| Compound | Space group | Case | Theory | Result |
|---|---|---|---|---|
| NbW | Cmmm | at 9 GPa | revPBE | density of states N(E) averaged over approximately EF ± 0.2 eV 0.619 states/eV per atom |
| NbSe2 | - | isolated sheet | DFT (PBE) | density of states N(E) averaged over approximately EF ± 0.2 eV 0.909 states/eV per atom; average in-plane Young's modulus of the sheet 77.69 N/m |